Computed values

## AgMg2AlTe4 (I-42m), at 1.5 GPa
DFT (LDA) results
computed band gap: 1.77 eV